DFT results

1. tetragonal Cd$_3$WN$_4$ (#121): HSE06 hybrid DFT theoretical bandgap energy 2.04 eV